amorphous InGaZnO4 of low density (5.24 g/cm³), O atom (bonded to 2 Ga and 1 Zn at 1.88 to 1.98 Å), defect-free, quenched sample 2 by r²SCAN with semicore states (remark: such values missed their lab check; a learned potential made the glass) -> electric quadrupole coupling constant C_Q of the O-17 nucleus 5.30 MHz